DFT results

* an O vacancy with 2 N in place of 2 O beside it near the interface of amorphous SiO2 on amorphous InGaZnO4, 0.3 Å into the amorphous SiO2 from interface 1: HISS (remark: one site in one model; a metastable level in HSE06; the same calculation in HSE06 missed its lab check) transition level above valence band of amorphous InGaZnO4 (-1/-2) 3.02 eV